Q: What does HSE06 give for Cr_W + H adatom pair in a suspended 2H-WSe₂ monolayer (remark: the same atoms are lower as another defect; such sites, shapes and spins missed their lab check)?
A: The distance from the Cr atom to its nearest neighbour, Se (charge +1) is 2.44 Å, the Bader charge of the Cr atom (charge +1) is 1.07 e, the distance from the H atom to its nearest neighbour, Se (charge +1) is 1.48 Å, the height of the H atom above the sheet's outer atomic plane (charge +1) is 1.27 Å, the Bader charge of the H atom (charge +1) is -0.01 e and the distance from the Cr atom to its nearest neighbour, Se (charge 0) is 2.42 Å.

Task: estimate the HSE06 result for interstitial chromium in ZnSe.
Answer: distance from the Cr atom to its nearest neighbour, Se (charge +2) 2.68 Å and distance from the Cr atom to its nearest neighbour, Se (charge +1) 2.54 Å

Q: What does HSE06 give for substitutional Cr on the Mo site next to Se vacancy in freestanding 2H-MoSe₂ monolayer (remark: such sites, shapes and spins missed their lab check)?
A: The distance from the Cr atom to its nearest neighbour, Se (charge -2) is 2.43 Å and the Bader charge of the Cr atom (charge -2) is 1.06 e.

Task: estimate the HSE06 result for interstitial chromium in monoclinic As₂Se₃ [C2/m].
Answer: distance from the Cr atom to its nearest neighbour, Se (charge +3) 2.53 Å, distance from the Cr atom to its nearest neighbour, Se (charge +2) 2.58 Å and distance from the Cr atom to its nearest neighbour, As (charge 0) 2.46 Å

Q: What does HSE06 give for Cr on Pt's site in free-standing monolayer 1T-PtSe2 (remark: r2SCAN+rVV10 and HSE06 give different structures; such sites, shapes and spins missed their lab check)?
A: The distance from the Cr atom to its nearest neighbour, Se (charge +1) is 2.57 Å and the Bader charge of the Cr atom (charge +1) is 1.21 e.